First-principles data

[DFT-PBEsol] Sc4TiO4Se4 (space group C2/m), (001) surface, 16.2 Å film: DOS within ~0.2 eV of EF = 0.071 states/eV per atom
[DFT-r2SCAN] Al3MoN6W2 (space group P3m1, #156): near-EF spin polarization = -26.49 %, maximum local spin moment = 0.333 μB
[DFT (LDA)] 1T-tantalum disulphide, tantalum-site molybdenum (Mo_Ta), site fraction 1/9 (remark: doubtful: a reported test of magnetic order or of stability may not show what is said of it): DOS within ~0.4 eV of EF = 0.341 states/eV per atom
[vdW-DF3-opt2] Hf2TiSe2Te4 (space group C2/m), sheet, 2 layers: DOS within ~0.2 eV of EF = 0.287 states/eV per atom